{"compound": "a shorted capacitor of tetragonal (P4mm) PbZr0.5Ti0.5O3 (001) between Ni-ended NiAl(001) electrodes", "system": "16 cation planes thick, ending in (Zr,Ti)O2 below and PbO above, ordered alloy, CsCl-type NiAl strained to fit the film, abrupt single-domain model, polarized away from the top interface", "method": "r2SCAN+rVV10", "remark": "not checked against measurements", "out-of-plane strain in the film's middle (relative to the bulk at the same in-plane lattice) [%]": -1.4, "mean out-of-plane polar cation-anion offset in the bulk [Å]": 0.42}